Calculated properties

We ran HSE06 on L10 NiPt and found that its mean atomic volume is 13.6 Å3/atom.